Computed values

* Cu₂In₂O₅ (#33): Meep, on r2SCAN+U with the gap of HSE06 ER of the wire-grid polarizer (WGP) at 365 nm 2.1 dB, transmission of the wire grid at 365 nm 92 %
* BeB₁₀C₄ (#5): r2SCAN+rVV10 modulus of elasticity in shear 215 GPa, E-modulus 492 GPa
* rhombohedral LaWN₃, (112̄0) surface plane: r²SCAN valence band maximum below the vacuum level 5.40 eV
* RhSnSbO₆ (#102), (100) surface plane: r²SCAN surface energy σ 1.60 J m⁻²